First-principles data

r2SCAN+rVV10 gives an interstitial F atom in AlSb a shortest F–Al bond length, q = +1 of 1.73 angstrom.

CCSD(T)//ωB97X-D3(BJ) gives the gas-phase ion-pair formation e⁻ + GeH3(NH2) → GeH2(NH2)⁺ + H⁻ + e⁻ (remark: not checked against measurements) a thermochemical reaction threshold ΔE(0 K) of 9.56 eV.

r2SCAN gives an In atom (bonded to 5 O; 2.74 Å from the defect) at interstitial H (charge -1; as a hydroxyl; nearest metals Ga at 2.5 Å, Ga at 2.7 Å, In at 2.7 Å, Ga at 3.3 Å and Zn at 3.3 Å) in amorphous InGaZnO4 of low density (5.24 g/cm³) (remark: not checked against measurements; a learned potential made the glass; metals trap two of the electrons, and in HSE06 such forms are almost never as stable as charge +1; includes a lasting rearrangement of the glass; without the cell's charged background, about 0.2 eV higher per unit of positive charge; with the core hole its sign may differ) an initial-state In 1s core-level binding energy shift relative to the In average in the defect-free film of -0.17 eV and a defect-induced initial-state shift in the In 1s binding energy of the same atom of -0.48 eV.

optB88-vdW//rev-vdW-DF2 gives CH₃C(C)C(CH)CH₃(a) → CH₃C(C)C(C)CH₃(a) + H(a) on the (110) face of CsCl-prototype RuSi terminated by both Ru and Si (remark: the same calculation in rev-vdW-DF2 missed its lab check) a forward barrier Ea,fwd, referenced to the adsorbed reactant of 0.40 eV.

transition-state theory on optB88-vdW//r2SCAN+rVV10 predicts that bis(ethylcyclopentadienyl)ruthenium adsorbed on a full inhibitor layer of pyridine (bound by pyridine + H* → C5H6N*; 1.4 per nm²) on amorphous TiO₂ with 4.1×10¹⁴ OH/cm² (1.46 nm² cell, gas at 10 Pa) (remark: not checked against measurements; one patch of a glass that a learned potential made; the reference layer relaxed to a lower form; with estimated vibrations) has a log10(θ) at adsorption-desorption equilibrium for the intact molecule, 250 °C, reactions ignored of -3.7.

rev-vdW-DF2//r2SCAN+rVV10 predicts that ClF3 adsorbed on bare Ge(100), with buckled dimers (p(2×2)) (coverage 0.78 per nm², reacted: split into Cl (on Ge) and 3 × F (on Ge), 3 Cl-F bonds opened) (remark: the same calculation in r2SCAN+rVV10 missed its lab check) has an adsorption energy with surface reaction, referenced to the gas-phase molecule (exothermic negative) of -10.12 eV.

rev-vdW-DF2//r2SCAN+rVV10 gives the reaction O-H* + MoO2Cl2 → O-MoO2Cl* + HCl at a full inhibitor layer of aniline (bound by aniline + OH* → C6H6N* + H2O; 4.2 per nm²), less one molecule per cell, on amorphous HfO₂ with 6.7×10¹⁴ OH/cm² (1.19 nm² cell) (remark: not checked against measurements; one patch of a glass that a learned potential made) a reaction energy from the separated reactants to the separated products of -0.22 eV.

r2SCAN+rVV10 gives Mg-doped polar orthorhombic ZrO₂ (Pca2₁) with Mg on 3.12% of cation sites and charge-compensating vacancies on 1.56% of O sites (clamped to the polar phase's (001) plane at +2% biaxial strain, in its own lowest orientation, one quasi-random Zr31MgO63 cell) a Q_Bader(Mg), mean of 1.77 e, a Q_Bader(Zr), mean of 2.69 e and a Q_Bader(O), mean of -1.35 e.